Computed values

r2SCAN with HSE06 band edges run on Rb2Ag4S3 (space group No. 12), sulfur interstitial (S_i), defect formation energy minimized over growth conditions (remark: further charges may be stable) finished: formation energy at the VBM for charge state 0 = 0.92 eV, formation energy at the VBM for charge state -2 = 3.45 eV
r2SCAN with HSE06 band edges run on trirutile ZnTa2O6, oxygen interstitial (O_i) finished: (0/2−) thermodynamic transition level above the valence band edge = 2.46 eV, (0/2−) thermodynamic transition level below the conduction band edge = 2.00 eV
r2SCAN+rVV10 run on Ba9La2S12 (space group No. 12), (101) face, outermost layer 2 S, subsurface Ba9La2S8, from the bulk band edges finished: CBM depth below vacuum = 2.25 eV
r2SCAN+rVV10 run on AgOs2O2Br6 (space group Cm) finished: computed Eg = 0.00 eV
r2SCAN+rVV10 run on Sr2ZnBiN (space group No. 11), (10-1) face, outermost layer Bi, subsurface Sr finished: E_vac − EF = 3.25 eV
HSE06 run on MgHfMoO6 (space group No. 102), vacant hafnium site (Va_Hf) (remark: further charges may be stable) finished: (+/4−) thermodynamic transition level above the valence band edge = 1.22 eV, (+/4−) thermodynamic transition level below the conduction band edge = 1.86 eV
HSE06 run on fluorite CaF2, complex formed by yttrium incorporated on the calcium sublattice and yttrium incorporated on the calcium sublattice (Y_Ca–Y_Ca) (remark: the host may rearrange around Y_Ca–Y_Ca(0)) finished: metastable (+/0) thermodynamic transition level above the valence band edge = 7.93 eV, metastable (+/0) thermodynamic transition level below the conduction band edge = 1.52 eV
r2SCAN run on ordered CuInSe0.5S1.5 (space group No. 5) finished: mean atomic volume = 22.0 Å³/atom
r2SCAN run on Zr2Fe3Ge (space group No. 194), (10-12) face, outermost layer Zr, subsurface 2 Fe, Zr and Fe finished: surface energy γ = 2.22 J/m2
r2SCAN with HSE06 band edges run on chalcopyrite BeSiAs2, vacant silicon site (Va_Si) (remark: further charges may be stable) finished: 300 K emission peak width (FWHM) for capture of a VBM hole by the -2 charge state = 0.21 eV
r2SCAN with HSE06 band edges run on Sr2Zr7O16 (space group No. 148), vacant oxygen site (Va_O), 6c site (0, 0, 0.43), most favorable growth conditions for this defect (remark: further charges may be stable) finished: defect formation enthalpy with the Fermi energy at midgap = -1.91 eV
HSE06 run on monoclinic HfO2 (space group No. 14), complex formed by a vacant hafnium site and a vacant oxygen site (Va_Hf–Va_O) (remark: the host may rearrange around v_Hf–v_O(0)) finished: metastable (0/−) thermodynamic transition level above the valence band edge = 1.86 eV, metastable (0/−) thermodynamic transition level below the conduction band edge = 3.83 eV